Simulation summary

Calculations on the tellurium–vacancy pair in Si (charge -2, atom: Te with 6 Si at 2.86 Å, part of the defect) with r²SCAN ΔSCF (remark: such values missed their lab check, which had only other elements; one k-point can split like atoms by about 0.3 eV) yield a Te 3d core-level shift with respect to Te_Si in the +2 charge state of -2.04 eV, an initial-state component of the Te 3d XPS chemical shift, referenced to tellurium substituting for silicon in the +2 charge state of -1.89 eV and a core-hole screening contribution to the Te 3d binding-energy shift with respect to substitutional Te_Si with charge +2 of -0.15 eV.

With HSE06 ΔSCF on r²SCAN geometries, we obtain for a tellurium dopant on an oxygen site in bixbyite In₂O₃ in #206 (charge +2, atom: Te with 1 O at 1.97 Å and 5 In at 2.60 to 3.33 Å, part of the defect) (remark: such values missed their lab check, which had only other elements) a Te 3d core-level shift with respect to Te_O in the 0 charge state of 2.49 eV.